LAK ΔSCF on r2SCAN geometries run on amorphous-phase Ga2O3, O atom (neighbours Ga at 1.84 Å (which has 4 O), Ga at 1.91 Å (4 O), Ga at 2.01 Å (3 O); 2.95 Å from the defect) at an O vacancy (charge 0; the missing O was bonded to 3 Ga; nearest metals Ga at 1.4 Å, Ga at 1.5 Å, Ga at 2.3 Å, Ga at 3.3 Å and Ga at 3.3 Å) (remark: not checked against measurements; a learned potential made the glass) finished: O 1s chemical shift in binding energy, referenced to the average of all O sites in the defect-free film = 0.44 eV
rev-vdW-DF2 run on surface reaction H2O_ads → OH_ads + H_ads on Ru(0001) with 5.9 × 10¹⁴ cm⁻² of preadsorbed C2H5, 1.02 nm² cell (remark: not checked against measurements) finished: reaction energy with each species adsorbed separately = -0.40 eV
r2SCAN+rVV10 run on ZnEt2 adsorbed on fluorinated α-Al2O3(0001), with 5.1 terminal F and 5.1 bridging F per nm², coverage 0.73 per nm², intact (remark: at best metastable, as a reacted form is lower in r2SCAN+rVV10; a bond of the surface opens) finished: sum of the net atomic Bader charges over the adsorbate = 0.13 e, change in vacuum level on adsorption = -1.46 eV
ωB97M-V with measured sublimation enthalpies run on the reaction Al(C2H5)3(g) + 1/3 [CuCl]3(g) → Cu(s) + Al(C2H5)2Cl(g) + 1/2 C2H4(g) + 1/2 C2H6(g) (remark: this method missed its lab check) finished: reaction enthalpy at 298 K = -1.20 eV